Compound  Symmetry  Case  experiment  Theory  Result
Ti2Te  P4/nmm, tetragonal  (001)-oriented surface  -  r2SCAN+D4  surface energy 0.16 J/m^2
Zr2TiGeO8  I-4, tetragonal  -  -  HSE06  calculated band gap 4.92 eV
Y3AgCuAuTe6  P3m1, trigonal  -  -  Boltzmann equation in r2SCAN  mean relative phonon linewidth at 300 K (BTE, r2SCAN) 8.54 %
Ba3(AsO4)2  R-3m, rhombohedral  temperature: 900, bands: hse06, carriers: electrons, doping: 19  -  AMSET without the carriers' screening of phonons (r2SCAN's bands fitted to HSE06's, with spin-orbit coupling)  thermoelectric power from AMSET for 10¹⁹ electrons/cm³ at 900 K -325 μV K⁻¹; peak n-type thermoelectric power factor S²σ at 900 K from AMSET 1.3 μW/(cm K²); maximum n-type power factor along the best axis at 900 K (AMSET) 1.4 μW/(cm K²); AMSET n-type PF_best/PF_worst at 900 K and the optimal doping for the best axis 1.1; ZT at optimal n-type doping (T = 900 K, assumed κL) 0.11
K4AgPO4  P21/m  -  -  TASK  calculated min. direct gap minus Eg (TASK mGGA) 0.69 eV
In2SiCl6  Fm-3m, cubic  -  -  r2SCAN+rVV10  cell volume per atom 24.3 Å3/atom
(NF3)(CF4)  Pc, monoclinic  -  -  r2SCAN+rVV10  E_form -1.38 eV per atom
Zn2Pt2SnO8  Pnnm, orthorhombic  -  -  HSE06  calculated band gap 2.76 eV
CdSbAs  I2_12_12_1, orthorhombic  -  -  r2SCAN+rVV10  total magnetic moment per atom 0.00 Bohr magnetons per atom
Cd2Si2As3P  C2, monoclinic  -  -  r2SCAN  cell volume per atom 23.2 Å3/atom
colquiriite LiCaAlF6  -  temperature: 300  thermal conductivity 5.1 W/(m K) (colquiriite, single crystal, along c, undoped)  r2SCAN  c-axis lattice thermal conductivity at 300 K from the Boltzmann transport equation with r2SCAN 4.88 W/m·K
V3O4  I4/mmm, tetragonal  -  -  r2SCAN  K0 197 GPa